DFT results

[r2SCAN] orthorhombic PrRhO₃ [Pnma, no. 62]: r.m.s. amplitude of vibration of oxygen parallel to the a axis at 298 K = 0.079 Å, b-axis RMS displacement of O at 298 K = 0.080 Å, square root of the c-axis mean-square displacement (MSD) of O at 298 K = 0.078 Å
[r2SCAN] orthorhombic GdY₇O₁₂ [I2₁2₁2₁, no. 24]: r.m.s. amplitude of vibration of oxygen parallel to the a axis at 298 K = 0.075 Å, b-axis RMS displacement of O at 298 K = 0.075 Å, square root of the c-axis mean-square displacement (MSD) of O at 298 K = 0.075 Å
[r2SCAN] rhombohedral Zn₂Sc₂O₅ [R3m, no. 160]: square root of the c-axis mean-square displacement (MSD) of Zn at 298 K = 0.076 Å, rms displacement of Zn perpendicular to c at 298 K = 0.087 Å, square root of the c-axis mean-square displacement (MSD) of Sc at 298 K = 0.088 Å, rms displacement of Sc perpendicular to c at 298 K = 0.070 Å, square root of the c-axis mean-square displacement (MSD) of O at 298 K = 0.083 Å, rms displacement of O perpendicular to c at 298 K = 0.080 Å
[r2SCAN] orthorhombic Rb₂Li₁₄Pb₃O₁₄ [Immm, no. 71]: r.m.s. amplitude of vibration of lead parallel to the a axis at 298 K = 0.063 Å, b-axis RMS displacement of Pb at 298 K = 0.070 Å, square root of the c-axis mean-square displacement (MSD) of Pb at 298 K = 0.064 Å, r.m.s. amplitude of vibration of oxygen parallel to the a axis at 298 K = 0.081 Å, b-axis RMS displacement of O at 298 K = 0.091 Å, square root of the c-axis mean-square displacement (MSD) of O at 298 K = 0.091 Å
[r2SCAN] Pr(OH)3 [P63/m]: square root of the c-axis mean-square displacement (MSD) of Pr at 298 K = 0.072 Å, rms displacement of Pr perpendicular to c at 298 K = 0.083 Å, square root of the c-axis mean-square displacement (MSD) of O at 298 K = 0.108 Å, rms displacement of O perpendicular to c at 298 K = 0.102 Å, square root of the c-axis mean-square displacement (MSD) of H at 298 K = 0.257 Å, rms displacement of H perpendicular to c at 298 K = 0.165 Å
[r2SCAN] orthorhombic SrNiGe₂ [Cmcm, no. 63]: r.m.s. amplitude of vibration of strontium parallel to the a axis at 298 K = 0.085 Å, b-axis RMS displacement of Sr at 298 K = 0.086 Å, square root of the c-axis mean-square displacement (MSD) of Sr at 298 K = 0.085 Å, r.m.s. amplitude of vibration of nickel parallel to the a axis at 298 K = 0.095 Å, b-axis RMS displacement of Ni at 298 K = 0.087 Å, square root of the c-axis mean-square displacement (MSD) of Ni at 298 K = 0.085 Å
[r2SCAN+U] ZnNiF4 [Cmmm]: r.m.s. amplitude of vibration of fluorine parallel to the a axis at 298 K = 0.107 Å, b-axis RMS displacement of F at 298 K = 0.107 Å, square root of the c-axis mean-square displacement (MSD) of F at 298 K = 0.087 Å
[r2SCAN] kyawthuite (BiSbO₄) [C2/c, no. 15]: r.m.s. amplitude of vibration of oxygen parallel to the a axis at 298 K = 0.077 Å, b-axis RMS displacement of O at 298 K = 0.089 Å, square root of the c-axis mean-square displacement (MSD) of O at 298 K = 0.081 Å